First-principles data

Se vacancy with added 2 H near the interface of amorphous HfO2 on monolayer WSe2, defect depth 1.6 Å from interface 1, host monolayer WSe₂
functional: HISS
remark: one site in one model; shallow levels aren't counted
stable defect charge at E_F = E_V of 1L-WSe₂: 2 e
charge state with the lowest formation energy for E_F at the CBM of ML WSe₂: -3 e